Simulation summary

hexagonal Ca3Mg (P63/mmc, hexagonal) by DFT-PBEsol → electronic DOS in a window of about ±0.4 eV centered on the Fermi energy 1.147 states/eV per atom, VRH shear modulus G 7.10 GPa, polycrystalline Young's modulus (Hill) 19.14 GPa, elastic tensor component C11 33.17 GPa, elastic tensor component C12 20.49 GPa, elastic tensor component C13 8.14 GPa
tetragonal CoV (P4/mmm, tetragonal) by AM05 → electronic DOS in a window of about ±0.4 eV centered on the Fermi energy 1.212 states/eV per atom
orthorhombic ordered Mg0.5Zn0.5Hf1.25Zr0.75 (Imm2, orthorhombic) by DFT (LDA) → electronic DOS in a window of about ±0.4 eV centered on the Fermi energy 0.870 states/eV per atom
monoclinic La3SbBiAs (C2/c, monoclinic), at p = 0.5 GPa by HISS+SOC → electronic DOS in a window of about ±0.4 eV centered on the Fermi energy 0.112 states/eV per atom
N2Te3O2 (C2/c) by rVV10 (remark: doubtful) → electronic DOS in a window of about ±0.4 eV centered on the Fermi energy 0.207 states/eV per atom
triclinic ordered Ta0.5Nb3.5Al0.5Ga0.5Ge (P1, triclinic) by vdW-DF2 → electronic DOS in a window of about ±0.4 eV centered on the Fermi energy 0.778 states/eV per atom, mixing enthalpy with respect to P422 Ta8AlGaGe2 and P422 Nb8AlGaGe2 -0.723 meV atom⁻¹
monoclinic Ti2Ge2O7 (C2/m, monoclinic) by AM05 → electronic DOS in a window of about ±0.4 eV centered on the Fermi energy 0.437 states/eV per atom, degree of spin polarisation around EF 4.97 %, largest atomic spin magnetic moment 0.130 μB
cubic Sr3AlO (Pm-3m, cubic) by PBEsol+SOC → electronic DOS in a window of about ±0.4 eV centered on the Fermi energy 0.705 states/eV per atom
rhombohedral SrY2Al9 (R-3m, rhombohedral), lattice parameters set to LaY2Al9 values by revTPSS → electronic DOS in a window of about ±0.4 eV centered on the Fermi energy 0.461 states/eV per atom
CdI2-type PdTe2 by DFT-PBEsol → electronic DOS in a window of about ±0.4 eV centered on the Fermi energy 0.484 states/eV per atom
ScTiZr6Cu4 (I4mm) by BEEF-vdW → electronic DOS in a window of about ±0.4 eV centered on the Fermi energy 0.761 states/eV per atom
trigonal TiMo3Se2Te6 (P3m1, trigonal), under uniaxial strain of -1% in the [1-100] direction by DFT (LDA) → electronic DOS in a window of about ±0.4 eV centered on the Fermi energy 0.327 states/eV per atom
YAuCuIn (Imm2) by DFT-r2SCAN → electronic DOS in a window of about ±0.4 eV centered on the Fermi energy 0.361 states/eV per atom, frequency of the highest optical mode at Γ in the computed cell 173.7 cm-1
monoclinic Sr2MgAl3 (Cm, monoclinic) by AM05 → electronic DOS in a window of about ±0.4 eV centered on the Fermi energy 0.487 states/eV per atom
orthorhombic ordered MgAl1.5In1.5 (C222, orthorhombic) by DFT (LDA) → electronic DOS in a window of about ±0.4 eV centered on the Fermi energy 0.390 states/eV per atom, mixing enthalpy with respect to I4/mmm MgIn3 and I4/mmm MgAl3 53.23 meV atom⁻¹
La2W4SiGe3C2 (I4mm), +1.6% uniaxial strain along [110], other dimensions held by DFT-PBEsol → electronic DOS in a window of about ±0.4 eV centered on the Fermi energy 0.458 states/eV per atom, ΔE vs. the undeformed cell 5.304 meV atom⁻¹, tension-positive uniaxial stress 6.363 GPa